Simulation summary

Task: estimate the PET-OMat-S (machine-learned potential) result for rhombohedral Al5P4As (No. 160).
Answer: G_VRH 45.42 GPa, polycrystalline Young's modulus (Hill) 114.3 GPa, C11 147.7 GPa, C12 49.32 GPa, C13 39.82 GPa and C33 157.8 GPa

Q: What does DFT-PBEsol give for the (11-20) surface of ferroelectric LiNbO3 (R3c) (5.2 Å film)?
A: The computed minimum direct band gap is 3.383 eV.
Measurements on bulk LiNbO3 (R3c) find a smallest direct gap of 3.9 eV (single crystal, 298 K, direct transition).

Task: estimate the DFT-PBE result for a (11-20)-oriented surface of NiAs-type CrTe (4.0-Å-thick slab).
Answer: maximum atom-resolved spin moment 4.367 μ_B

Task: estimate the DFT-PBE result for As_Te in rock-salt SrTe (1 of 16 replaced) (remark: doubtful).
Answer: total spin magnetic moment of the cell 0.250 μ_B and maximum atom-resolved spin moment 0.129 μ_B